compound; symmetry; theory; calculated bandgap [eV]
Ta₂As₄O₁₅; P2₁, monoclinic; an optimally tuned hybrid with spin-orbit coupling; 6.5